First-principles data

Crystal & Symmetry & System & Method & Remark & Result \\
\hline
bare β-Si3N4(0001) & - & band of the symmetric C-H stretch of CH3 bonded to N (3 modes per cell) at the reacting site after the step Hf(NEtMe)4 → Hf(NEtMe)3* + NEtMe*, 1.5 nm² cell & r²SCAN+rVV10 & such values missed their lab check in r2SCAN+rVV10; the product may have lower forms & harmonic vibrational frequency (intensity-weighted average) 2959 cm-1; anharmonic wavenumber ν̃_anh (Morse approximation) 2827 cm-1; harmonic frequency ω of the deuterated analog (D for H) 2126 cm-1 \\
saddle point for H migration into the Si-terminated (111) surface of CoSi2 & - & weakest-bound atom of a 10.1 atoms/nm² H adlayer (5 per supercell), between its preferred adsorption site and its preferred subsurface site in the top 2.58 Å, others still adsorbed & rev-vdW-DF2 & the saddle leads to a state with another adatom moved & greatest distance moved by a host atom under the combined influence of the cell's H atoms 0.29 Å; substrate distortion energy E_dist per cell from all hydrogen atoms combined 0.88 eV \\
alpha-calcium difluoride & - & Zr substitutional on Ca & r²SCAN & - & d_min(Zr–F), q = +2 2.14 Å; Zr off-site displacement, q = +2 0.00 Å \\
non-crystalline In-Zn oxide of metal composition In:Zn = 5:1 & - & In atom (bonded to 6 O; 3.72 Å from the defect) at interstitial H (charge -1; as H on metal; nearest metals In at 1.9 Å, In at 1.9 Å, Zn at 2.8 Å, Zn at 2.9 Å and In at 3.1 Å) & r²SCAN & not checked against measurements; a learned potential made the glass; usually not the lowest form at this charge; includes a lasting rearrangement of the glass; without the cell's charged background, about 0.2 eV higher per unit of positive charge; with the core hole its sign may differ & In 1s binding energy shift in the initial-state approximation, relative to the In mean in the pristine film 0.08 eV; In 1s BE shift (initial state only, same atom, defective minus pristine) 0.18 eV \\
alpha-molybdenum(IV) telluride & - & Si substitutional on Te & HSE06 & a lower state may be missing & ZPL position for hole capture by a center of charge -1 1.04 eV; relaxation energy for hole capture in charge state -1 0.45 eV; average phonon energy ⟨ħω⟩ for hole trapping at a defect of charge -1 21 meV; lower bound on the HR factor for hole capture at charge -1 21.2; classical activation barrier to radiationless hole capture at a centre of charge -1 0.19 eV; photoluminescence peak energy for radiative recombination of a valence-band hole with the defect in charge state -1 0.59 eV \\
reactant complex (RC) of the silylation NiCl2(g) + Si2H6(g) → Ni(SiH3)Cl(g) + SiH3Cl(g) & - & triplet electronic state & ωB97X-D3(BJ) & - & r(Si–Cl) for the bond made in the reaction 3.24 Å; MBO(Si–Cl) for the bond formed during the reaction 0.06 \\
gas-phase dissociation ZnH(OMe) → ZnH + OCH3 & - & - & PBE0-D3(BJ)//ωB97X-D3(BJ) & not checked against measurements & BDE(0 K) 3.46 eV \\
elemental silicon (Si) & Fd-3m & PKA on the Si sublattice, 4-fold coordinated by Si, 144 atoms in the cell, 0 K, knock-on direction ≈3° from [-2-1-1] and 59° from an outward bond vector, Si atom 4.4 Å ahead and 0.8 Å off that line, one run with recoil energy 11.9 eV & r²SCAN & not checked against measurements & excess potential energy ΔE_pot over the pristine lattice at the trajectory's highest-energy snapshot 10.79 eV \\
NH3 + Cl → NH2 + HCl reaction with all species adsorbed on Rh(211) & - & - & harmonic transition-state theory on optB88-vdW//rev-vdW-DF2 & the same calculation in rev-vdW-DF2 missed its lab check on barriers; only an estimate, as no saddle converged; a reactant or product has no intact minimum & log₁₀(k1/s⁻¹), forward step, per site with θ = 1 for each adsorbed reactant, T = 200 °C -6.0; log₁₀(k1/s⁻¹), forward step, per site with θ = 1 for each adsorbed reactant, T = 300 °C -2.9; log₁₀(k1/s⁻¹), forward step, per site with θ = 1 for each adsorbed reactant, T = 400 °C -0.7 \\
OH⁻-induced splitting of Si(CH3)(NH2)2-NHSiH3 (SiCN model cluster) at its Si–N bond under aqueous conditions & - & explicit solvation by 3 further H2O, 1 mol dm⁻³ etchant, by an associative mechanism & PBE0-D3(BJ)/SMD//B3LYP-D4 & this method missed its lab check; the change with temperature is unreliable; ωB97M-V's Si-N barriers are far below those from measured etch rates & lg(k/s⁻¹) per bond from Eyring theory at 80 °C and c(etchant) = 1 mol/L 0.6 \\
bare ruthenium(0001) & - & reaction Ru(dmbd)(CO)3 → Ru(dmbd)(CO)3* (between the inhibitors; Ru(dmbd)(CO)3 = tricarbonyl(2,3-dimethylbutadiene)ruthenium) at a full inhibitor layer of aniline (bound by aniline → C6H6N* + ½ H2; 1.9 per nm²), 1.57 nm² supercell & optB88-vdW//r²SCAN+rVV10 & not checked against measurements; other bonds change too & ΔEr for forming the adsorbed products from the non-interacting reactants -3.10 eV \\
disilicon dinitride oxide (Si2N2O) & Cmc21 & C substitutional on N, charge 0, spin 1/2, about C1 symmetry, nucleus: Si with 1 O at 1.62 Å, 2 N at 1.72 to 1.73 Å and 1 C at 1.81 Å, 1.81 Å from the atom with the most spin & HSE06 & the isotropic part lacks core polarization & isotropic hyperfine interaction with the ²⁹Si nucleus 34.2 MHz; anisotropic HF interaction constant b for ²⁹Si (defined by A∥ = a + 2b) -1.24 MHz \\
OH-terminated amorphous Al2O3 (7.2 OH nm⁻²) & - & reaction O-H* + MoO2Cl2 → O-MoO2Cl* + HCl at a full inhibitor layer of hexamethyldisilazane (bound by SiMe3(NHSiMe3) + H* → SiC3H9* + SiC3H11N; 2.7 per nm²), 1.11 nm² supercell & ωB97M-V//r²SCAN+rVV10 & not checked against measurements; from a constrained structure, not a true saddle; one patch of a glass that a learned potential made; the products lie above the transition state; the slab has a lower form & transition-state energy relative to the separated reactants 0.02 eV \\
gaseous Zn(NHMe) & - & name: (methylamido)zinc & ωB97M-V//ωB97X-D3(BJ) & a ground state's spin is unsure; spin-contaminated; the ion is at best metastable & cation relaxation energy (E_relaxed − E_neutral geometry) -0.11 eV \\
amorphous indium gallium zinc oxide with an atomic ratio of In:Ga:Zn = 2:1:2 & - & Ga atom (bonded to 5 O at 1.83 to 2.20 Å), no defects, quench #2 & LAK on r²SCAN geometries & such values missed their lab check; a learned potential made the glass & gallium-71 quadrupolar coupling C_Q -31.3 MHz \\
Ruddlesden-Popper Sr4Ti3O10 with 4 Sr replaced by Ca per 2 formula units & - & lowest arrangement found, stress-free, space group Aea2, the ideal Ruddlesden-Popper cell's axes a ≤ b, single domain at 0 K and fixed strain & LDA & the same calculation in r2SCAN+rVV10 missed its lab check; the Ruddlesden-Popper cell can't hold tilts that may lower it; the cell is polar, so this may be a frozen ferroelectric's response & effective k value along b over ±1 MV/cm 88.6; ΔPb at 1 MV/cm (stiffer polarity) 6.77 μC cm⁻²; Wst (1 MV/cm, E ∥ b, stiffer sense) 3.19 J/cm³; b-axis polarisation at 1 MV/cm relative to zero field (softer sense) 8.74 μC cm⁻²; stored energy density at 1 MV/cm along the b axis for the softer field polarity 4.51 J/cm³ \\
lone iridium adatom at an A step on Ir(111) whose edge has zinc in every second site & - & - & r²SCAN+rVV10 & this method missed its lab check on barriers; the adatom is metastable, as it's lower once it enters or rearranges the surface; the added element's arrangement is assumed & terrace migration energy for hopping, upper terrace 0.444 eV; barrier to adatom hopping along the ascending step edge, on the lower terrace side 1.410 eV; descent saddle-point energy for the hop mechanism, relative to the upper-edge adsorption site 1.090 eV; excess energy of the hop-down transition state over the terrace-hop transition state 0.469 eV; Ea for step descent by exchange (initial state at the upper step edge) 0.066 eV; excess energy of the exchange-descent transition state over the terrace-diffusion transition state -0.555 eV \\
InGaZnO4 (amorphous) & - & Ga atom (bonded to 4 O; 3.00 Å from the defect) at an O vacancy holding one H (charge +1; as H on metal; the missing O was bonded to 2 In, 1 Ga and 1 Zn; nearest metals In at 2.0 Å, Zn at 2.1 Å, Ga at 2.2 Å, In at 2.8 Å and Zn at 3.2 Å) & HSE06 on r²SCAN geometries & such values missed their lab check; a learned potential made the glass & gallium-71 quadrupolar coupling C_Q 19.1 MHz \\
MoO2Br2 + CH3OH → MoO(CH3O)(OH)Br2 (addition, gas phase) & - & - & ωB97X-D3(BJ) & - & product H-O distance for the bond that was broken 4.14 Å; Mayer bond order of the broken H-O bond in the product 0.00; newly formed Mo–O bond distance in the product 1.83 Å; Mayer bond order (MBO) of the newly formed Mo–O bond in the product 1.10; newly formed H–O bond distance in the product 0.96 Å; Mayer bond order (MBO) of the newly formed H–O bond in the product 0.94 \\
non-crystalline In-Ga oxide of metal composition In:Ga = 1:1 & - & In atom (neighbours O at 2.08, 2.08, 2.09, 2.10 and 2.26 Å; nearest metal Ga at 3.29 Å; 6.06 Å from the defect) at an O vacancy holding one H (charge 0; as H on metal; the missing O was bonded to 2 In and 1 Ga; nearest metals Ga at 1.8 Å, In at 2.3 Å, In at 2.6 Å, In at 3.7 Å and In at 3.7 Å) & LAK on r²SCAN geometries & a learned potential made the glass; it may ionize in a larger cell; this form is never the stable one in HSE06 & s-projected atomic spin population (PAW sphere) 0.003 electrons; p-electron spin moment of the atom within its PAW sphere 0.001 electrons; d component of the site-projected spin magnetisation (PAW sphere) 0.000 electrons \\
amorphous In-Ga-Zn oxide (In:Ga:Zn = 1:1:2) & - & Zn atom (bonded to 4 O; 3.59 Å from the defect) at interstitial H (charge +1; as a hydroxyl; nearest metals Zn at 2.3 Å, Zn at 2.5 Å, Ga at 2.5 Å, In at 2.9 Å and Ga at 3.0 Å) & LAK on r²SCAN geometries & such values missed their lab check; a learned potential made the glass; the sign means little, as η is near 1 & C_Q (e²qQ/h) of ⁶⁷Zn 23.4 MHz \\
wurtzite AlN with 8.33% Mg and 8.33% Hf on the cation sublattice & - & (0001) film, -3% biaxial strain, one Al40Mg4Hf4N48 SQS & LDA & the same calculation in HSE06 missed its lab check & calculated band gap (counting any defect levels) 2.70 eV \\
bare molybdenum(110) & - & reaction Mo(C6H6)2 → C12H11Mo* + H* (by C-H scission) at a full inhibitor layer of acetylacetone (enol) (bound by Hacac → C5H7O2* + ½ H2; 3.3 per nm²), less one molecule per cell,, at a gas pressure of 10 Pa, in a 1.54 nm² simulation cell & transition-state theory on optB88-vdW//r²SCAN+rVV10 & not checked against measurements; a spectator ligand has slipped on or left its metal; a structure isn't fully relaxed; assumes that the H is carried off; from a constrained structure, not a true saddle; with estimated vibrations & log10 of the net rate per site in s⁻¹ at 150 °C, for this reaction in the absence of competing ones -16.8; log10 of the net rate per site in s⁻¹ at 250 °C, for this reaction in the absence of competing ones -13.8; log10 of the net rate per site in s⁻¹ at 350 °C, for this reaction in the absence of competing ones -11.7 \\
hydroxylated β-Ga2O3(010), with 5.8 terminal OH and 5.8 bridging OH per nm² & - & O atom (in GaHO; bonded to H and Ga) of the adsorbed product of the step (O)2GaEt* + H2O → (O)2Ga(OH)* + C2H6 (earlier: GaEt3 binds at O-H and loses Et as C2H6, then the grafted group loses Et as C2H6 to another O-H), coverage 0.73 per nm² & r²SCAN ΔSCF on r²SCAN+rVV10 geometries & its lab check passed, but had no case like this; the product may have lower forms & O 1s core-level binding energy (CLBE, from the surface's pre-adsorption vacuum level, aligned to one measured peak) 536.13 eV; oxygen 1s core-electron binding energy shift (ΔCEBE) from the same level in the substrate 0.39 eV; initial-state contribution to the O 1s core-level shift relative to the substrate peak -1.00 eV; relaxation contribution to the O 1s chemical shift with respect to the substrate peak 1.39 eV \\